## a-GaZnO (Ga:Zn = 1:5), Zn atom (bonded to 4 O at 1.90 to 2.34 Å), defect-free, quenched sample 4
r²SCAN results
remark: such values missed their lab check; a learned potential made the glass
quadrupole coupling C_Q of ⁶⁷Zn: 22.7 MHz
field-gradient asymmetry η: 0.48

## amorphous In-Zn oxide (In:Zn = 1:5), Zn atom (bonded to 4 O; 3.54 Å from the defect) at an O vacancy (charge 0; the missing O was bonded to 1 In and 3 Zn; nearest metals Zn at 1.7 Å, Zn at 1.9 Å, Zn at 2.0 Å, In at 2.6 Å and Zn at 3.1 Å)
LAK on r2SCAN geometries results
remark: such values missed their lab check; a learned potential made the glass; it may ionize in a larger cell
quadrupole coupling C_Q of ⁶⁷Zn: 24.1 MHz

## a-InZnO (In:Zn = 5:1), Zn atom (bonded to 4 O; 3.23 Å from the defect) at an O vacancy (charge +2; the missing O was bonded to 1 In and 2 Zn; nearest metals Zn at 2.0 Å, Zn at 2.1 Å, In at 2.3 Å, Zn at 3.2 Å and In at 3.6 Å)
LAK on r2SCAN geometries results
remark: such values missed their lab check; a learned potential made the glass
quadrupole coupling C_Q of ⁶⁷Zn: 13.5 MHz

## amorphous In-Ga-Zn-O (In:Ga:Zn = 3:2:1), Zn atom (with a share of the trapped electrons; neighbours O at 2.01, 2.09 and 2.11 Å; nearest metal Ga at 2.65 Å; 1.59 Å from the defect) at an O vacancy (charge 0; the missing O was bonded to 1 In, 1 Ga and 1 Zn; nearest metals Zn at 1.6 Å, Ga at 1.6 Å, In at 2.2 Å, Ga at 3.2 Å and Ga at 3.7 Å)
r²SCAN results
remark: such values missed their lab check; a learned potential made the glass
quadrupole coupling C_Q of ⁶⁷Zn: -18.9 MHz
field-gradient asymmetry η: 0.80

## a-GaZnO (Ga:Zn = 2:1), Zn atom (bonded to 4 O; 3.96 Å from the defect) at an O vacancy holding two H (charge +2; as one H on metal and a hydroxyl; the missing O was bonded to 2 Ga and 1 Zn; nearest metals Ga at 1.8 Å, Ga at 1.9 Å, Zn at 3.2 Å, Ga at 3.4 Å and Ga at 3.5 Å)
HSE06 on r2SCAN geometries results
remark: such values missed their lab check; a learned potential made the glass
quadrupole coupling C_Q of ⁶⁷Zn: -16.3 MHz

## amorphous Ga-Zn oxide (Ga:Zn = 1:1), Zn atom (bonded to 4 O; 2.69 Å from the defect) at interstitial H (charge -1; as a hydroxyl; nearest metals Zn at 2.4 Å, Zn at 2.5 Å, Ga at 2.6 Å, Ga at 2.7 Å and Zn at 2.7 Å)
r²SCAN results
remark: such values missed their lab check; a learned potential made the glass; metals trap two of the electrons; includes a lasting rearrangement of the glass; the sign means little, as η is near 1
quadrupole coupling C_Q of ⁶⁷Zn: 20.0 MHz
field-gradient asymmetry η: 0.90

## a-GaZnO (Ga:Zn = 1:2), Zn atom (with a share of the trapped electrons; neighbours O at 2.00, 2.18 and 2.30 Å; nearest metal Zn at 2.44 Å; 2.8 Å from the defect) at an O vacancy holding one H (charge -1; as H on metal; the missing O was bonded to 1 Ga and 3 Zn; nearest metals Ga at 1.8 Å, Zn at 2.1 Å, Zn at 2.2 Å, Zn at 2.8 Å and Zn at 3.2 Å)
LAK on r2SCAN geometries results
remark: such values missed their lab check; a learned potential made the glass; metals trap two of the electrons, and in HSE06 such forms are almost never as stable as charge +1
quadrupole coupling C_Q of ⁶⁷Zn: -29.2 MHz
field-gradient asymmetry η: 0.59

## amorphous In-Ga-Zn-O (In:Ga:Zn = 2:1:3), Zn atom (bonded to 4 O; 3.86 Å from the defect) at an O vacancy (charge +2; the missing O was bonded to 2 In and 2 Zn; nearest metals Zn at 1.8 Å, In at 2.6 Å, Zn at 2.6 Å, In at 2.7 Å and In at 3.4 Å)
LAK on r2SCAN geometries results
remark: such values missed their lab check; a learned potential made the glass; includes a lasting rearrangement of the glass
quadrupole coupling C_Q of ⁶⁷Zn: 23.7 MHz

## amorphous In-Zn oxide (In:Zn = 1:2), Zn atom (bonded to 4 O; 3.42 Å from the defect) at an O vacancy (charge +2; the missing O was bonded to 4 Zn; nearest metals Zn at 2.0 Å, Zn at 2.4 Å, Zn at 2.8 Å, Zn at 2.8 Å and Zn at 3.1 Å)
LAK on r2SCAN geometries results
remark: such values missed their lab check; a learned potential made the glass; includes a lasting rearrangement of the glass
quadrupole coupling C_Q of ⁶⁷Zn: 17.7 MHz

## amorphous In-Ga-Zn-O (In:Ga:Zn = 1:1:2), Zn atom (bonded to 4 O; 2.83 Å from the defect) at interstitial H (charge +1; as a hydroxyl; nearest metals Ga at 2.4 Å, Zn at 2.5 Å, Ga at 2.7 Å, Zn at 2.8 Å and In at 2.9 Å)
LAK on r2SCAN geometries results
remark: such values missed their lab check; a learned potential made the glass
quadrupole coupling C_Q of ⁶⁷Zn: 5.5 MHz

## amorphous In-Zn oxide (In:Zn = 1:3), Zn atom (bonded to 4 O and 1 H; to 4 O without the defect; 1.74 Å from the defect) at an O vacancy with one H 2.2 Å away (charge -1; as H on metal; the missing O was bonded to 1 In and 3 Zn; the metals nearest to the vacant site are Zn at 1.6 Å, In at 1.9 Å, Zn at 2.1 Å, Zn at 2.2 Å and Zn at 3.2 Å)
LAK on r2SCAN geometries results
remark: such values missed their lab check; a learned potential made the glass; the structure isn't a minimum in HSE06; it may ionize in a larger cell; metals trap two of the electrons, and in HSE06 such forms are almost never as stable as charge +1
quadrupole coupling C_Q of ⁶⁷Zn: 16.4 MHz

## non-crystalline InGaZnO4, Zn atom (bonded to 4 O; 3.92 Å from the defect) at an O vacancy with one H 2.3 Å away (charge +1; as H on metal; the missing O was bonded to 1 In, 1 Ga and 2 Zn; the metals nearest to the vacant site are Ga at 2.0 Å, Zn at 2.2 Å, Zn at 2.4 Å, In at 3.0 Å and Ga at 3.1 Å)
HSE06 on r2SCAN geometries results
remark: such values missed their lab check; a learned potential made the glass
quadrupole coupling C_Q of ⁶⁷Zn: 28.4 MHz

## amorphous In-Ga-Zn oxide (In:Ga:Zn = 3:1:1), Zn atom (neighbours O at 1.90, 1.92 and 2.04 Å; H at 1.76 Å; nearest metal In at 3.03 Å; 1.71 Å from the defect) at an O vacancy holding one H (charge +1; as H on metal; the missing O was bonded to 2 In and 2 Zn; nearest metals Zn at 1.7 Å, Zn at 1.8 Å, In at 2.5 Å, In at 2.7 Å and Zn at 3.6 Å)
r²SCAN results
remark: such values missed their lab check; a learned potential made the glass
quadrupole coupling C_Q of ⁶⁷Zn: -22.6 MHz
field-gradient asymmetry η: 0.78

## amorphous In-Ga-Zn-O (In:Ga:Zn = 2:1:2), Zn atom (bonded to 4 O; 3.53 Å from the defect) at an O vacancy holding one H (charge -1; as H on metal; the missing O was bonded to 2 In and 2 Zn; nearest metals In at 2.0 Å, Zn at 2.0 Å, In at 2.1 Å, Zn at 2.3 Å and Ga at 3.4 Å)
HSE06 on r2SCAN geometries results
remark: such values missed their lab check; a learned potential made the glass; it may ionize in a larger cell; metals trap two of the electrons, and in HSE06 such forms are almost never as stable as charge +1
quadrupole coupling C_Q of ⁶⁷Zn: -9.6 MHz

## amorphous In-Ga-Zn-O (In:Ga:Zn = 1:3:6), Zn atom (bonded to 4 O; 3.68 Å from the defect) at interstitial H (charge -1; as a hydroxyl; nearest metals Zn at 2.6 Å, Zn at 2.6 Å, Zn at 2.6 Å, Ga at 2.6 Å and Zn at 2.8 Å)
HSE06 on r2SCAN geometries results
remark: such values missed their lab check; a learned potential made the glass; it may ionize in a larger cell; metals trap two of the electrons, and in HSE06 such forms are almost never as stable as charge +1; includes a lasting rearrangement of the glass
quadrupole coupling C_Q of ⁶⁷Zn: 16.2 MHz

## amorphous In-Ga-Zn-O (In:Ga:Zn = 5:1:6), Zn atom (neighbours O at 1.84, 1.87 and 1.93 Å; nearest metal Zn at 3.01 Å; 2.29 Å from the defect) at an O vacancy (charge +2; the missing O was bonded to 4 Zn; nearest metals Zn at 2.0 Å, Zn at 2.1 Å, Zn at 2.1 Å, Zn at 2.3 Å and Ga at 3.3 Å)
r²SCAN results
remark: such values missed their lab check; a learned potential made the glass
quadrupole coupling C_Q of ⁶⁷Zn: 54.0 MHz
field-gradient asymmetry η: 0.55

## amorphous In-Zn oxide (In:Zn = 2:1), Zn atom (bonded to 4 O; 3.74 Å from the defect) at an O vacancy holding two H (charge 0; as two H on metals; the missing O was bonded to 1 In and 2 Zn; nearest metals Zn at 2.0 Å, In at 2.1 Å, Zn at 2.3 Å, In at 3.4 Å and In at 3.4 Å)
LAK on r2SCAN geometries results
remark: such values missed their lab check; a learned potential made the glass
quadrupole coupling C_Q of ⁶⁷Zn: 14.1 MHz

## amorphous In-Ga-Zn-O (In:Ga:Zn = 1:4:1), Zn atom (with a share of the trapped electrons; neighbours O at 1.98, 2.00 and 2.12 Å; nearest metal Ga at 2.47 Å; 1.71 Å from the defect) at an O vacancy (charge 0; the missing O was bonded to 1 In, 2 Ga and 1 Zn; nearest metals Ga at 1.5 Å, Zn at 1.7 Å, Ga at 2.3 Å, In at 2.3 Å and Ga at 3.5 Å)
HSE06 on r2SCAN geometries results
remark: such values missed their lab check; a learned potential made the glass
quadrupole coupling C_Q of ⁶⁷Zn: 14.9 MHz
field-gradient asymmetry η: 0.87

## amorphous In-Ga-Zn-O (In:Ga:Zn = 1:2:1), Zn atom (bonded to 4 O; 3.10 Å from the defect) at an O vacancy holding two H (charge +2; as one H on metal and a hydroxyl; the missing O was bonded to 2 In, 1 Ga and 1 Zn; nearest metals Zn at 2.0 Å, In at 2.2 Å, In at 2.3 Å, Ga at 2.5 Å and In at 3.4 Å)
r²SCAN results
remark: such values missed their lab check; a learned potential made the glass
quadrupole coupling C_Q of ⁶⁷Zn: 32.7 MHz
field-gradient asymmetry η: 0.35

## a-InZnO (In:Zn = 1:1), Zn atom (bonded to 6 O; 3.70 Å from the defect) at an O vacancy holding one H (charge -1; as H on metal; the missing O was bonded to 1 In and 3 Zn; nearest metals Zn at 2.2 Å, Zn at 2.2 Å, Zn at 2.2 Å, In at 2.3 Å and Zn at 2.7 Å)
r²SCAN results
remark: such values missed their lab check; a learned potential made the glass; it may ionize in a larger cell; metals trap two of the electrons, and in HSE06 such forms are almost never as stable as charge +1
quadrupole coupling C_Q of ⁶⁷Zn: 9.4 MHz
field-gradient asymmetry η: 0.54

## amorphous In-Ga-Zn-O (In:Ga:Zn = 1:1:4), Zn atom (bonded to 4 O; 2.94 Å from the defect) at interstitial H (charge -1; as a hydroxyl; nearest metals Zn at 2.3 Å, Zn at 2.7 Å, Zn at 2.7 Å, Ga at 2.8 Å and In at 2.8 Å)
HSE06 on r2SCAN geometries results
remark: such values missed their lab check; a learned potential made the glass; metals trap two of the electrons, and in HSE06 such forms are almost never as stable as charge +1; includes a lasting rearrangement of the glass
quadrupole coupling C_Q of ⁶⁷Zn: -13.4 MHz

## amorphous In-Ga-Zn oxide (In:Ga:Zn = 2:1:1), Zn atom (neighbours O at 1.88, 2.05, 2.07 and 2.41 Å; H at 1.80 Å; nearest metal In at 2.83 Å; 1.8 Å from the defect) at an O vacancy holding one H (charge -1; as H on metal; the missing O was bonded to 1 Ga and 2 Zn; nearest metals Zn at 1.6 Å, Ga at 1.6 Å, Zn at 2.6 Å, Zn at 2.7 Å and Zn at 3.4 Å)
r²SCAN results
remark: such values missed their lab check; a learned potential made the glass; it may ionize in a larger cell; metals trap two of the electrons, and in HSE06 such forms are almost never as stable as charge +1
quadrupole coupling C_Q of ⁶⁷Zn: 31.9 MHz
field-gradient asymmetry η: 0.44

## a-GaZnO (Ga:Zn = 5:1), Zn atom (bonded to 4 O; to 5 O without the defect; 3.66 Å from the defect) at an O vacancy (charge 0; the missing O was bonded to 3 Ga; nearest metals Ga at 1.6 Å, Ga at 1.6 Å, Ga at 2.9 Å, Zn at 3.7 Å and Ga at 3.7 Å)
r²SCAN results
remark: such values missed their lab check; a learned potential made the glass; the sign means little, as η is near 1
quadrupole coupling C_Q of ⁶⁷Zn: -20.6 MHz
field-gradient asymmetry η: 0.97